DFT results

DFT-PBEsol run on ordered SrHf0.5Ti0.5O3 [P4/mmm], under 2.5 GPa pressure finished: relative change in volume ΔV/V0 = -1.348 %
DFT-PBE run on ordered Sc0.25In0.5Ga0.25N [P3m1], under 2.5 GPa pressure finished: relative change in volume ΔV/V0 = -1.782 %
DFT-PBE run on TlInSSe [P4/mmm], under 2 GPa pressure finished: relative change in volume ΔV/V0 = -3.629 %
DFT-PBE run on HfSiC2 [R3m], under 3 GPa pressure finished: relative change in volume ΔV/V0 = -1.784 %
DFT-PBEsol run on ordered Mg0.5Zn0.5O [P3m1], under 1.5 GPa pressure finished: relative change in volume ΔV/V0 = -1.091 %
DFT-PBEsol run on PdNi6Cu2Sn3 [P-3m1], under 4.5 GPa pressure finished: relative change in volume ΔV/V0 = -2.365 %
PBE+D3(BJ) run on MoPBr [P-6m2], under 1.5 GPa pressure finished: relative change in volume ΔV/V0 = -1.986 %
DFT-r2SCAN run on ordered PbS0.5Se0.5 [P4/mmm], under 1 GPa pressure finished: relative change in volume ΔV/V0 = -1.749 %
DFT-PBEsol run on D022 VNi3 [I4/mmm], at 3 GPa finished: relative change in volume ΔV/V0 = -1.204 %
r2SCAN+D3(BJ) run on 1T-HfSe2 [P-3m1], at 2 GPa finished: relative change in volume ΔV/V0 = -5.286 %
DFT-PBEsol run on ordered ScGa0.5Al0.5O3 [R3], under 2.5 GPa pressure finished: relative change in volume ΔV/V0 = -1.311 %
DFT-PBEsol run on PbZrO2Se [P4/mmm], under 7.5 GPa pressure finished: relative change in volume ΔV/V0 = -6.076 %